Simulation summary

With r2SCAN, we obtain for a near-interface arsenic vacancy in the Al2O3/Ga-terminated GaAs(001) stack (1.7 Å into the GaAs from interface 1, the upper cation-terminated (001) face of GaAs against Al2O3, at a site bonded to 4 Ga) (remark: one site in one model; the defect moves or rebonds away from this site; includes a wider rearrangement of the stack; not converged with the cell's size; the same calculation in HSE06 missed its lab check) a thermodynamic charge transition level ε(-1/-3) referenced to the GaAs valence band maximum of 0.77 eV.

Calculations on interstitial H near the interface of HfO2 on GaAs(110) (1.7 Å into the amorphous HfO2 from interface 2, the lower (110) face of GaAs against HfO2, bonded to 1 O at charge +1, bonded to 1 Ga + 1 Hf at charge -1) with r2SCAN (remark: one site in one model; one charge is only metastable; the H stays a proton, with its electrons on the stack's own atoms; the same calculation in HSE06 missed its lab check) yield a thermodynamic charge transition level ε(+1/0) referenced to the GaAs valence band maximum of 1.24 eV.